Calculated properties

LaPd8In2 in P-1 by PET-OMat-S (machine-learned potential) -> GH 29.89 GPa, Young's modulus (Voigt–Reuss–Hill average) 82.52 GPa, Poisson's ratio from the Hill-averaged bulk and shear moduli 0.380, longitudinal acoustic velocity (polycrystalline average) 3.852 km s⁻¹, S-wave velocity of the polycrystalline material 1.694 km s⁻¹, Debye temperature (elastic) 218.6 K
BaSr4Ca in P4/mmm by DFT-HSE06 -> N(E) within ~0.2 eV of EF 1.039 states/eV per atom
PtAuCu6 in P4/mmm, Fe substituting for Pt, 1 in 4 by DFT-r2SCAN -> lattice constant a 3.706 Å, cell length c 7.382 Å, ⟨d⟩ from the doped site to its 12 NNs 2.573 Å, relative change in volume per atom -0.571 %
MAX-phase Ti2AlN (10-10) surface, 5.1 Å film by DFT (LDA) -> workfunction 4.17 eV
Ti2Cr2C3 (110) surface in C2/m, 11.3 Å film by CHGNet 0.3.0 (machine-learned potential) -> E_surf 2.15 J m-2
LaYGa2 (110) surface in P4/mmm, 20.5 Å film by r²SCAN+SOC -> workfunction 3.22 eV
LaCoO3 (100) surface in Pnma, 5.3 Å film by DFT-PBEsol -> E_surf 1.18 J m-2
RaIn2P2 in P63/mmc, Pb substituting for In, 1 in 12 by DFT-r2SCAN (remark: doubtful) -> total spin magnetic moment of the cell 0.337 μ_B, largest on-site spin moment 0.047 μ_B
ScIn2Ga4AlAs8 in Pm by DFT-HSE06 -> mean atomic volume 25.0 A^3/atom
LaCoPO (100) surface in P4/nmm, 7.8 Å film by vdW-DF-C09 -> N(E) within ~0.2 eV of EF 0.364 states/eV per atom, largest on-site spin moment 0.001 μ_B
WMo3Cu2Al10 in Cmmm, neutral Cu_Mo (next to 12 Al), 32-atom cell by DFT-PBEsol -> N(E) within ~0.4 eV of EF 0.237 states/eV per atom
NbIrCo in P63/mmc by DFT-r2SCAN -> calculated band gap Eg 0.00 eV
Ta2Fe6B in Fm-3m, neutral Va_B, 36-atom cell by DFT-HSE06 (remark: doubtful) -> total spin magnetic moment of the cell 39.03 μ_B
MgIrCuAl in F-43m, Ru substituting for Ir, 1 in 8 by r²SCAN-L (remark: doubtful: it includes the strain energy of another functional's geometry) -> energy of substitution 0.71 eV
In3Al2GaSb6 in P31m by MACE-MPA-0 (machine-learned potential) -> bulk modulus B0 44 GPa
W4Os8Ga3Sn in I4/mmm by DFT-PBEsol -> calculated band gap Eg 0.00 eV